Simulation summary

When ZnMnS2 [P3m1] is calculated with r2SCAN and HSE06, the maximum longitudinal piezoelectric coefficient e_33* is 0.19 C/m2, the largest longitudinal piezoelectric modulus d is 3.2 pC/N, the maximum shear piezoelectric coefficient d is 6.2 pC/N, the abs(d_h) is 0.6 pC/N, the maximum longitudinal piezoelectric voltage coefficient is 44.7 mV m/N and the maximum piezoelectric coupling k² for the thickness mode is 0.4 %.
When triclinic CaGe2O5 is calculated with DFT (r2SCAN), the one-dimensional rms displacement of Ca atoms at 298 K is 0.083 angstrom, the one-dimensional rms displacement of Ge atoms at 298 K is 0.058 angstrom and the one-dimensional rms displacement of O atoms at 298 K is 0.077 angstrom.
When SrSO3 [P21/m] is calculated with DFT (r2SCAN), the one-dimensional rms displacement of Sr atoms at 0 K is 0.042 angstrom, the one-dimensional rms displacement of S atoms at 0 K is 0.045 angstrom and the one-dimensional rms displacement of O atoms at 0 K is 0.063 angstrom.
We ran DFT (r2SCAN) on Zr4CuP [P4/mcc] and found that its a-axis resistivity at 300 K is 87 micro-ohm cm and its ρ_c(300 K) is 43 micro-ohm cm.